DFT results

## 2×1-reconstructed Si<sub>0.5</sub>Ge<sub>0.5</sub>(100) surface, one Cl per dimer atom, etch step (*Si)SiCl3 → *SiCl + SiCl2(g) (SiCl2 leaving; once the site has reacted with 2 Cl2), 1.22 nm² surface cell
RPBE//r²SCAN+rVV10 results
remark: not checked against measurements; includes the strain of a crowded layer; one random arrangement of the alloy
reaction energy (to separated products), optimal site found: -0.84 eV
reaction energy with the adsorbed products as the final state: 0.02 eV

## bare Ru(0001), reaction [I]* + Ru(EtCp)2 → EtCp* + [I]Ru(EtCp) (Ru(EtCp)2 = bis(ethylcyclopentadienyl)ruthenium) at a full inhibitor layer of iodoethane (bound by EtI → C2H4* + I* + ½ H2; 2.5 per nm²), 1.57 nm² cell
optB88-vdW//r²SCAN+rVV10 results
remark: not checked against measurements
ΔE<sub>rxn</sub> (separated reactants → separated products): 3.01 eV

## hydroxylated α-cristobalite SiO<sub>2</sub>(101) with 4.9 single silanols per nm², reaction O-Hf(C5H5)(NMe2)2* + H → O-Hf(C5H5)(NMe2)* + HNMe2 (ligand's removal by a hydrogen atom; following O-H* + HfCp(NMe2)3 → O-Hf(C5H5)(NMe2)2* + HNMe2; the grafted Hf is bonded to one O of the surface), 1.63 nm² surface cell
r²SCAN+rVV10 results
remark: not checked against measurements
best-site reaction energy including product desorption, from separated reactants to separated products (best of the sites found): -0.23 eV

## conversion of adsorbed CH<sub>3</sub>C(CH<sub>3</sub>)N and adsorbed oxygen into adsorbed CH<sub>3</sub>C(CH<sub>2</sub>)N and adsorbed OH on Mo(111)
RPBE//rev-vdW-DF2 results
remark: not checked against measurements
surface reaction energy ΔE, each adsorbate in its own cell: 0.01 eV

## the reaction Ti(HN(CH3)2)Cp(NH)* → TiCp(NH)* + HN(CH3)2* on N/Ti-terminated TiN(100)
r²SCAN+rVV10//rev-vdW-DF2 results
remark: this method puts whole depositions too far uphill
surface reaction energy ΔE, each adsorbate in its own cell: -0.31 eV

## the reaction CH2CCHCH* → CH2CCHC* + H* on Rh(111)
rev-vdW-DF2 results
remark: not checked against measurements
surface reaction energy ΔE, each adsorbate in its own cell: -0.04 eV

## the reaction MoCp2* + H* → Mo(Cp)* + CpH* on Si-terminated Mo3Si(110)
r²SCAN+rVV10//rev-vdW-DF2 results
remark: this method puts whole depositions too far uphill
surface reaction energy ΔE, each adsorbate in its own cell: -1.49 eV

## loss of one O atom from adsorbed CH<sub>3</sub>CO to the W(110) surface, leaving CH<sub>3</sub>C* and O*
rev-vdW-DF2 results
remark: not checked against measurements
surface reaction energy ΔE, each adsorbate in its own cell: -1.81 eV

## the reaction SiI2* → SiI* + I* on Si-terminated NbSi2(10-12)
optB88-vdW//rev-vdW-DF2 results
remark: not checked against measurements; the surface itself rearranges; a pose with a barely broken bond is lower
surface reaction energy ΔE, each adsorbate in its own cell: -0.92 eV

## dissociation of adsorbed SiO into adsorbed O and Si on Ir(211)
rev-vdW-DF2 results
remark: not checked against measurements
surface reaction energy ΔE, each adsorbate in its own cell: 0.00 eV

## the reaction SiClOC(CH3)(CHC(CH3)(O))* → SiOC(CH3)(CHC(CH3)(O))* + Cl* on Si-terminated NiSi2(111)
rev-vdW-DF2 results
remark: not checked against measurements
surface reaction energy ΔE, each adsorbate in its own cell: -0.04 eV

## amorphous HfO2 with 6.7 OH per nm², reaction O-H* + HfI4 → O-HfI3* + HI at a full inhibitor layer of butanethiol (bound by BuSH + OH* → C4H9S* + H2O; 3.3 per nm²), less one molecule per cell,, 1.19 nm² cell
ωB97M-V//r²SCAN+rVV10 results
remark: not checked against measurements; one patch of a glass that a learned potential made
E(adsorbed products) − E(separated reactants): -1.18 eV

## Ni(111): N<sub>2</sub>H<sub>4</sub>* → 2 NH<sub>2</sub>*
r²SCAN+rVV10//rev-vdW-DF2 results
remark: not checked against measurements
surface reaction energy ΔE, each adsorbate in its own cell: -1.59 eV

## loss of one F atom from adsorbed CF<sub>3</sub>C(O)<sub>2</sub>CHC(CF<sub>3</sub>)O to the Cu(111) surface, leaving CF<sub>2</sub>C(O)CHC(CF<sub>3</sub>)(O)O* and F*
r²SCAN+rVV10//rev-vdW-DF2 results
remark: not checked against measurements
surface reaction energy ΔE, each adsorbate in its own cell: 0.42 eV

## amorphous Si<sub>3</sub>N<sub>4</sub> with 4.3×10¹⁴ cm⁻² NH<sub>2</sub> and 4.3×10¹⁴ cm⁻² NH, reaction N-H* + Ru(tmm)(CO)3 → N-Ru(CO)3(tmm·H)* (Ru(tmm)(CO)3 = tricarbonyl(trimethylenemethane)ruthenium) at a full inhibitor layer of butanoic acid (bound by nPrCOOH + NH2* → C4H7O2* + NH3; 4.3 per nm²), less one molecule per cell,, 1.16 nm² supercell
rev-vdW-DF2//r²SCAN+rVV10 results
remark: not checked against measurements; its edge-sharing tetrahedra may be unusually reactive; one patch of a glass that a learned potential made; the slab has a lower form
E(adsorbed products) − E(separated reactants): 1.57 eV

## Cu<sub>2</sub>O(100) slab with 5.6 bridge-bonded OH per nm² (native Cu oxide model), reaction Mo(NtBu)2(NMe2)2 → Mo(NtBu)2(NMe2)* + NMe2* (with further changes of bonds; Mo(NtBu)2(NMe2)2 = bis(tert-butylimido)bis(dimethylamido)molybdenum), 1.43 nm² supercell
optB88-vdW//r²SCAN+rVV10 results
remark: not checked against measurements; other bonds change too
energy of the adsorbed products relative to the separated reactants, with surface annealing: -1.89 eV

## the reaction CH3C(CH)N* → CH2C(CH)N* + H* on Si-terminated CoSi2(111)
rev-vdW-DF2 results
remark: not checked against measurements
surface reaction energy ΔE, each adsorbate in its own cell: 0.36 eV

## CH<sub>2</sub>NH(ads) → CH<sub>2</sub>N(ads) + H(ads) on HfN(100) with mixed Hf/N termination
rev-vdW-DF2 results
remark: not checked against measurements; the program warned about an electronic state
surface reaction energy ΔE, each adsorbate in its own cell: 0.35 eV

## reaction Mo(CO)* → Mo* + CO* on Si-terminated hexagonal MoSi2(10-11)
rev-vdW-DF2 results
remark: this method puts whole depositions too far uphill
surface reaction energy ΔE, each adsorbate in its own cell: 0.24 eV

## splitting of chemisorbed CH<sub>3</sub>CCH<sub>3</sub> into adsorbed CH<sub>3</sub>CCH<sub>2</sub> and a hydrogen adatom on Si-terminated C54-type TiSi<sub>2</sub>(111)
rev-vdW-DF2 results
remark: not checked against measurements
surface reaction energy ΔE, each adsorbate in its own cell: -0.27 eV

## (110) surface of RuAl with 4.0 terrace Cl per nm², etch step *AlCl + *Cl → AlCl2(g) (the Al is an adatom, and takes Cl from the terrace), 1.00 nm² surface cell
r²SCAN+rVV10 results
remark: not checked against measurements; r2SCAN+rVV10's magnetism here may be an artefact
reaction energy with the adsorbed products as the final state: 0.26 eV
E(adsorbed product, lowest form found) − E(reactant state): 0.16 eV